First-principles data

r2SCAN run on amorphous indium-zinc oxide (1:1 In:Zn), O atom (bonded to 3 In and 1 Zn; 2.69 Å from the defect) at an O vacancy (charge 0; the missing O was bonded to 2 In and 2 Zn; nearest metals In at 1.7 Å, In at 2.0 Å, Zn at 2.1 Å, Zn at 2.5 Å and In at 3.6 Å) (remark: such values missed their lab check; a learned potential made the glass) finished: quadrupole coupling C_Q of ¹⁷O = -1.69 MHz, field-gradient asymmetry η = 0.84
HSE06 on r²SCAN geometries run on amorphous indium gallium zinc oxide with an atomic ratio of In:Ga:Zn = 5:1:3, O atom (bonded to 3 In and 1 Zn; 3.19 Å from the defect) at an O vacancy with one H 3.7 Å away (charge +1; as H on metal; the missing O was bonded to 3 In and 1 Zn; the metals nearest to the vacant site are Zn at 1.6 Å, In at 2.1 Å, In at 2.6 Å, Zn at 3.0 Å and In at 3.0 Å) (remark: such values missed their lab check; a learned potential made the glass) finished: quadrupole coupling C_Q of ¹⁷O = 1.92 MHz
r2SCAN run on amorphous In-Ga-Zn oxide (In:Ga:Zn = 3:2:1), O atom (bonded to 3 In and 1 Ga; to 2 In and 1 Ga without the defect; 3.63 Å from the defect) at interstitial H (charge -1; as H on metal; nearest metals In at 1.8 Å, In at 2.2 Å, Zn at 2.8 Å, In at 3.2 Å and Ga at 3.4 Å) (remark: such values missed their lab check; a learned potential made the glass; usually not the lowest form at this charge) finished: quadrupole coupling C_Q of ¹⁷O = -3.29 MHz, field-gradient asymmetry η = 0.36
r2SCAN run on amorphous In-Ga oxide (In:Ga = 1:2), O atom (bonded to 3 Ga; to 1 In and 3 Ga without the defect; 2.49 Å from the defect) at an O vacancy (charge +2; the missing O was bonded to 3 Ga; nearest metals Ga at 2.2 Å, Ga at 2.6 Å, Ga at 2.6 Å, Ga at 3.1 Å and Ga at 3.2 Å) (remark: such values missed their lab check; a learned potential made the glass; includes a lasting rearrangement of the glass) finished: quadrupole coupling C_Q of ¹⁷O = 4.47 MHz, field-gradient asymmetry η = 0.74
LAK on r²SCAN geometries run on amorphous In-Zn oxide (In:Zn = 2:1), O atom (bonded to 3 In and 1 Zn; 2.77 Å from the defect) at an O vacancy (charge +2; the missing O was bonded to 3 In; nearest metals In at 2.3 Å, In at 2.7 Å, In at 2.8 Å, Zn at 2.9 Å and Zn at 3.0 Å) (remark: such values missed their lab check; a learned potential made the glass; includes a lasting rearrangement of the glass) finished: quadrupole coupling C_Q of ¹⁷O = 1.55 MHz
LAK on r²SCAN geometries run on amorphous gallium-zinc oxide (1:5 Ga:Zn), O atom (bonded to 1 Ga and 2 Zn; 2.85 Å from the defect) at an O vacancy (charge +2; the missing O was bonded to 4 Zn; nearest metals Zn at 2.1 Å, Zn at 2.4 Å, Zn at 2.6 Å, Zn at 3.0 Å and Ga at 3.2 Å) (remark: such values missed their lab check; a learned potential made the glass; includes a lasting rearrangement of the glass) finished: quadrupole coupling C_Q of ¹⁷O = 5.20 MHz
HSE06 on r²SCAN geometries run on amorphous In-Ga-Zn oxide (In:Ga:Zn = 2:1:3), O atom (bonded to 1 Ga and 3 Zn; 3.02 Å from the defect) at interstitial H (charge +1; as a hydroxyl; nearest metals Zn at 2.6 Å, Ga at 2.8 Å, In at 2.8 Å, In at 2.8 Å and Ga at 2.9 Å) (remark: such values missed their lab check; a learned potential made the glass; includes a lasting rearrangement of the glass) finished: quadrupole coupling C_Q of ¹⁷O = -1.90 MHz
LAK on r²SCAN geometries run on amorphous gallium-zinc oxide (1:2 Ga:Zn), O atom (bonded to 1 Ga and 3 Zn; 3.89 Å from the defect) at an O vacancy (charge +2; the missing O was bonded to 2 Ga and 2 Zn; nearest metals Zn at 2.1 Å, Ga at 2.2 Å, Ga at 2.5 Å, Zn at 2.6 Å and Zn at 3.1 Å) (remark: such values missed their lab check; a learned potential made the glass; includes a lasting rearrangement of the glass; the sign means little, as η is near 1) finished: quadrupole coupling C_Q of ¹⁷O = -1.62 MHz
r2SCAN run on amorphous In-Ga-Zn oxide (In:Ga:Zn = 1:1:2), O atom (bonded to 2 In and 2 Zn; 3.44 Å from the defect) at an O vacancy with one H 4.3 Å away (charge -1; as H on metal; the missing O was bonded to 2 In and 2 Zn; the metals nearest to the vacant site are In at 1.7 Å, Zn at 1.9 Å, Zn at 2.0 Å, Zn at 2.6 Å and Zn at 3.3 Å) (remark: such values missed their lab check; a learned potential made the glass; it may ionize in a larger cell; metals trap two of the electrons, and in HSE06 such forms are almost never as stable as charge +1; includes a lasting rearrangement of the glass) finished: quadrupole coupling C_Q of ¹⁷O = 2.92 MHz, field-gradient asymmetry η = 0.07
LAK on r²SCAN geometries run on amorphous Ga2O3, O atom (bonded to 3 Ga; 3.43 Å from the defect) at an O vacancy (charge +2; the missing O was bonded to 3 Ga; nearest metals Ga at 1.7 Å, Ga at 2.0 Å, Ga at 2.8 Å, Ga at 3.3 Å and Ga at 3.3 Å) (remark: such values missed their lab check; a learned potential made the glass; includes a lasting rearrangement of the glass) finished: quadrupole coupling C_Q of ¹⁷O = 5.35 MHz
HSE06 on r²SCAN geometries run on amorphous In-Zn oxide (In:Zn = 5:1), O atom (bonded to 2 In and 1 Zn; 2.81 Å from the defect) at an O vacancy (charge 0; the missing O was bonded to 3 In; nearest metals In at 1.8 Å, In at 1.9 Å, In at 2.2 Å, Zn at 3.4 Å and Zn at 3.5 Å) (remark: such values missed their lab check; a learned potential made the glass; it may ionize in a larger cell; includes a lasting rearrangement of the glass) finished: quadrupole coupling C_Q of ¹⁷O = 4.50 MHz
r2SCAN run on amorphous gallium-zinc oxide (5:1 Ga:Zn), O atom (bonded to 3 Ga; 3.30 Å from the defect) at an O vacancy (charge +2; the missing O was bonded to 3 Ga; nearest metals Ga at 2.2 Å, Ga at 2.4 Å, Ga at 2.5 Å, Ga at 2.5 Å and Ga at 2.8 Å) (remark: such values missed their lab check; a learned potential made the glass; includes a lasting rearrangement of the glass) finished: quadrupole coupling C_Q of ¹⁷O = 6.54 MHz, field-gradient asymmetry η = 0.14
LAK on r²SCAN geometries run on amorphous gallium-zinc oxide (2:1 Ga:Zn), O atom (bonded to 2 Ga and 1 Zn; 2.98 Å from the defect) at interstitial H (charge -1; as H on metal; nearest metals Ga at 1.6 Å, Zn at 1.8 Å, Ga at 2.9 Å, Ga at 3.2 Å and Zn at 3.2 Å) (remark: such values missed their lab check; a learned potential made the glass; usually not the lowest form at this charge) finished: quadrupole coupling C_Q of ¹⁷O = 4.67 MHz
LAK on r²SCAN geometries run on amorphous In-Ga-Zn oxide (In:Ga:Zn = 1:3:2), O atom (bonded to 3 Ga; 3.52 Å from the defect) at interstitial H (charge +1; as a hydroxyl; nearest metals Ga at 2.3 Å, Ga at 2.4 Å, Zn at 2.5 Å, Zn at 2.9 Å and Ga at 3.1 Å) (remark: such values missed their lab check; a learned potential made the glass; includes a lasting rearrangement of the glass; the sign means little, as η is near 1) finished: quadrupole coupling C_Q of ¹⁷O = -3.87 MHz
HSE06 on r²SCAN geometries run on amorphous indium gallium zinc oxide with an atomic ratio of In:Ga:Zn = 5:1:6, O atom (bonded to 2 In and 1 Zn; 3.47 Å from the defect) at an O vacancy holding one H (charge -1; as H on metal; the missing O was bonded to 3 In and 1 Zn; nearest metals Zn at 1.7 Å, In at 1.9 Å, In at 2.7 Å, Zn at 3.1 Å and In at 3.2 Å) (remark: such values missed their lab check; a learned potential made the glass; metals trap two of the electrons, and in HSE06 such forms are almost never as stable as charge +1) finished: quadrupole coupling C_Q of ¹⁷O = 4.15 MHz
LAK on r²SCAN geometries run on amorphous indium gallium zinc oxide with an atomic ratio of In:Ga:Zn = 1:4:1, O atom (bonded to 2 In and 1 Zn at 1.91 to 2.19 Å), pristine, quenched model 4 (remark: such values missed their lab check; a learned potential made the glass) finished: quadrupole coupling C_Q of ¹⁷O = 4.91 MHz
r2SCAN run on amorphous indium gallium zinc oxide with an atomic ratio of In:Ga:Zn = 2:1:2, O atom (bonded to 2 In and 1 Ga; 3.95 Å from the defect) at an O vacancy holding two H (charge +2; as one H on metal and a hydroxyl; the missing O was bonded to 1 In, 1 Ga and 1 Zn; nearest metals Ga at 1.7 Å, In at 2.3 Å, Zn at 2.4 Å, In at 3.3 Å and Zn at 3.4 Å) (remark: such values missed their lab check; a learned potential made the glass) finished: quadrupole coupling C_Q of ¹⁷O = 5.58 MHz, field-gradient asymmetry η = 0.69
r2SCAN run on amorphous indium gallium zinc oxide with an atomic ratio of In:Ga:Zn = 2:3:1, O atom (bonded to 2 In and 1 Ga; to 2 In, 1 Ga and 1 Zn without the defect; 3.23 Å from the defect) at an O vacancy with one H 3.4 Å away (charge -1; as H on metal; the missing O was bonded to 2 In, 1 Ga and 1 Zn; the metals nearest to the vacant site are In at 1.5 Å, In at 1.8 Å, In at 2.6 Å, In at 2.8 Å and Ga at 3.4 Å) (remark: such values missed their lab check; a learned potential made the glass; metals trap two of the electrons, and in HSE06 such forms are almost never as stable as charge +1) finished: quadrupole coupling C_Q of ¹⁷O = 4.16 MHz, field-gradient asymmetry η = 0.72
r2SCAN run on amorphous indium-zinc oxide (1:3 In:Zn), O atom (bonded to 1 In and 3 Zn; 3.37 Å from the defect) at interstitial H (charge -1; as a hydroxyl; nearest metals Zn at 2.4 Å, Zn at 2.4 Å, Zn at 2.7 Å, Zn at 2.8 Å and Zn at 2.9 Å) (remark: such values missed their lab check; a learned potential made the glass; it may ionize in a larger cell; metals trap two of the electrons, and in HSE06 such forms are almost never as stable as charge +1; includes a lasting rearrangement of the glass) finished: quadrupole coupling C_Q of ¹⁷O = -2.99 MHz, field-gradient asymmetry η = 0.58
HSE06 on r²SCAN geometries run on amorphous indium-gallium oxide (3:1 In:Ga), O atom (bonded to 3 In and 1 Ga; 3.01 Å from the defect) at an O vacancy holding one H (charge +1; as H on metal; the missing O was bonded to 4 In; nearest metals In at 2.2 Å, In at 2.3 Å, In at 2.3 Å, In at 2.4 Å and In at 3.6 Å) (remark: such values missed their lab check; a learned potential made the glass) finished: quadrupole coupling C_Q of ¹⁷O = -3.01 MHz
HSE06 on r²SCAN geometries run on amorphous In-Ga oxide (In:Ga = 1:5), O atom (bonded to 1 In and 2 Ga; 3.89 Å from the defect) at an O vacancy holding one H (charge -1; as H on metal; the missing O was bonded to 1 In and 2 Ga; nearest metals In at 1.8 Å, Ga at 2.0 Å, Ga at 2.2 Å, Ga at 3.3 Å and Ga at 3.5 Å) (remark: such values missed their lab check; a learned potential made the glass; metals trap two of the electrons, and in HSE06 such forms are almost never as stable as charge +1) finished: quadrupole coupling C_Q of ¹⁷O = 6.15 MHz
HSE06 on r²SCAN geometries run on amorphous indium gallium zinc oxide with an atomic ratio of In:Ga:Zn = 1:2:1, O atom (bonded to 1 In and 2 Ga; to 2 In and 2 Ga without the defect; 2.82 Å from the defect) at an O vacancy (charge 0; the missing O was bonded to 2 Ga and 2 Zn; nearest metals Ga at 1.3 Å, Zn at 1.8 Å, Zn at 2.0 Å, Ga at 2.4 Å and Ga at 3.2 Å) (remark: such values missed their lab check; a learned potential made the glass; includes a lasting rearrangement of the glass) finished: quadrupole coupling C_Q of ¹⁷O = -4.66 MHz
LAK on r²SCAN geometries run on amorphous Ga-Zn oxide (Ga:Zn = 1:1), O atom (bonded to 1 Ga and 2 Zn; 3.68 Å from the defect) at interstitial H (charge +1; as a hydroxyl; nearest metals Zn at 2.4 Å, Ga at 2.4 Å, Zn at 2.4 Å, Ga at 2.6 Å and Zn at 3.0 Å) (remark: such values missed their lab check; a learned potential made the glass) finished: quadrupole coupling C_Q of ¹⁷O = 4.81 MHz
HSE06 on r²SCAN geometries run on amorphous In-Ga-Zn oxide (In:Ga:Zn = 1:1:4), O atom (bonded to 1 In and 3 Zn; 3.49 Å from the defect) at interstitial H (charge -1; as a hydroxyl; nearest metals Zn at 2.3 Å, Zn at 2.5 Å, Zn at 2.5 Å, Zn at 2.6 Å and Ga at 2.9 Å) (remark: such values missed their lab check; a learned potential made the glass; it may ionize in a larger cell; metals trap two of the electrons, and in HSE06 such forms are almost never as stable as charge +1; includes a lasting rearrangement of the glass) finished: quadrupole coupling C_Q of ¹⁷O = 2.05 MHz